Calculated properties

Within r²SCAN+rVV10, the reaction [CH2O3S]H* + RuO4 → [CH2O3S]ORuO2(OH)* at a full inhibitor layer of methanesulfonic acid (bound by MeSO3H + OH* → CH3SO3* + H2O; 3.4 per nm²) on amorphous SiO2 with 4.1 OH per nm² (1.45 nm² cell) (remark: an unconfirmed saddle; one patch of a glass that a learned potential made; the slab has a lower form) is found to have a TS bond length of the reacting H–O pair of 1.09 Å, a TS bond length of the reacting C–O pair of 2.26 Å and a TS bond length of the reacting C–H pair of 1.52 Å.